## clean TiN(100), reaction Ru(EtCp)(NC4H4) → C11H12NRu* + H* (by C-H scission, on the surface's metal atoms; Ru(EtCp)(NC4H4) = (ethylcyclopentadienyl)(pyrrolyl)ruthenium) at a full inhibitor layer of bis(dimethylamino)dimethylsilane (bound by SiMe2(NMe2)2 → SiC4H12N* + C2H6N*; 1.1 per nm²), surface cell area 1.78 nm², p = 10 Pa
transition-state theory on rev-vdW-DF2//r²SCAN+rVV10 results
remark: not checked against measurements; an unconfirmed saddle; with estimated vibrations
log10 of the backward rate constant (s⁻¹) at 250 °C: 8.8
decadic logarithm of the reaction probability per incident molecule at 250 °C: -16.9